Calculated properties

Q: What does LDA give for Cu3Sn (100) (#59) (4.3 Å thick film)?
A: The near-Fermi-level density of states (DOS, window half-width ≈ 0.2 eV) is 0.449 states/eV per atom.

Q: What does LDA give for MnP-type nickel monosilicide (001) (#62) (5.6 Å thick film)?
A: The near-Fermi-level density of states (DOS, window half-width ≈ 0.2 eV) is 0.611 states/eV per atom.

Q: What does r²SCAN give for β-elemental tin (#141)?
A: The near-Fermi-level density of states (DOS, window half-width ≈ 0.2 eV) is 0.459 states/eV per atom and the average Fermi velocity is 13.09 10⁵ m/s.

Q: What does r²SCAN give for a (100) film of MnCoF4 (about 10 Å thick ({110} on the underlying tetragonal axes), with Br for the outermost F)?
A: The near-Fermi-level density of states (DOS, window half-width ≈ 0.2 eV) is 0.187 states/eV per atom, the spin polarization P close to the Fermi level is -49.82 % and the largest on-site spin moment is 4.232 μ_B.

Q: What does GGA-PBEsol give for Ag2CuSb (100) (#31) (9.2 Å thick film)?
A: The near-Fermi-level density of states (DOS, window half-width ≈ 0.2 eV) is 0.192 states/eV per atom.

Q: What does GGA-PBE give for marcasite iron ditelluride (010) (15.4 Å thick film) (remark: doubtful)?
A: The near-Fermi-level density of states (DOS, window half-width ≈ 0.2 eV) is 0.580 states/eV per atom.

Q: What does PBE+D3(BJ) give for SnGe (#166) (remark: doubtful)?
A: The near-Fermi-level density of states (DOS, window half-width ≈ 0.2 eV) is 0.036 states/eV per atom.

Task: estimate the PBE+D3(BJ) result for a 2D sheet of ZrSnS2Se2 (#10) (3 ML) (remark: doubtful).
Answer: near-Fermi-level density of states (DOS, window half-width ≈ 0.2 eV) 0.157 states/eV per atom

Q: What does GGA-PBEsol give for Cu2Sb-type manganese aluminum germanide (100) (3.8 Å thick film)?
A: The near-Fermi-level density of states (DOS, window half-width ≈ 0.2 eV) is 0.854 states/eV per atom, the spin polarization P close to the Fermi level is -31.14 % and the largest on-site spin moment is 2.753 μ_B.

Q: What does GGA-PBEsol give for Sr2HfRuO6 (#87)?
A: The near-Fermi-level density of states (DOS, window half-width ≈ 0.2 eV) is 0.268 states/eV per atom, the spin polarization P close to the Fermi level is -94.23 % and the largest on-site spin moment is 1.053 μ_B.

Task: estimate the GGA-PBEsol result for body-centered cubic elemental tantalum (111) (4.7 Å thick film).
Answer: near-Fermi-level density of states (DOS, window half-width ≈ 0.2 eV) 0.976 states/eV per atom

Task: estimate the GGA-PBEsol result for bct indium metal (001) (13.5 Å thick film).
Answer: near-Fermi-level density of states (DOS, window half-width ≈ 0.2 eV) 0.433 states/eV per atom